Simulation summary

crystal; space group; system; theory; result
Mg₄Sr; I4/m; (1 1 0) face, d_slab = 20.3 Å; r2SCAN+SOC; mean density of states in a window of roughly ±0.2 eV centred on EF 0.596 states/eV per atom
TiV4Pt5; P4/mmm; (110) surface, 3.8 Å film; HSE06; mean density of states in a window of roughly ±0.2 eV centred on EF 0.698 states/eV per atom
In₅Ge; -; (010)-oriented slab, ca. 8 Å thick, outermost indium exchanged for aluminum; PBEsol; mean density of states in a window of roughly ±0.2 eV centred on EF 0.496 states/eV per atom
Zr3NbAl2C2; P3m1; -; PBEsol; "mean density of states in a window of roughly ±0.2 eV centred on EF 0.378 states/eV per atom; polycrystalline shear modulus in the Voigt-Reuss-Hill approximation 99.63 GPa; Hill-averaged Young's modulus 242.8 GPa; elastic stiffness constant C11 276.5 GPa; elastic stiffness constant C12 70.82 GPa; elastic stiffness constant C13 88.98 GPa"
NbHf₃VC₅; Imm2; -; r2SCAN; mean density of states in a window of roughly ±0.2 eV centred on EF 0.291 states/eV per atom
Ta2Pt4Ni3; -; (001) film, about 8 Å thick (on the ordered crystal's own axes), with Ru for the outermost Ni; LDA (VWN); mean density of states in a window of roughly ±0.2 eV centred on EF 1.243 states/eV per atom
AlPtBa₂; R3m; -; HSE06; mean density of states in a window of roughly ±0.2 eV centred on EF 0.872 states/eV per atom
Pt₃Rh; R3̄m; (112̄0) face, d_slab = 8.2 Å; HSE06; mean density of states in a window of roughly ±0.2 eV centred on EF 1.054 states/eV per atom
BiZnTi; -; (001)-oriented slab, ~14 Å slab cut parallel to {001} of the tetragonal parent structure, with Sb occupying the outermost Bi sites; HSE03+SOC; mean density of states in a window of roughly ±0.2 eV centred on EF 0.489 states/eV per atom
TiTaSi₂; -; (112̄0)-oriented slab, approx. thickness: 7 Å, orientation: {110} (parent cubic basis); vdW-DF-cx; mean density of states in a window of roughly ±0.2 eV centred on EF 0.770 states/eV per atom
CuTiZr; I4mm; (1 1 0) face, d_slab = 8.6 Å; PBEsol; mean density of states in a window of roughly ±0.2 eV centred on EF 1.347 states/eV per atom
MgAgCu2; I-4m2; (100) surface, 9.6 Å film; LDA; mean density of states in a window of roughly ±0.2 eV centred on EF 0.398 states/eV per atom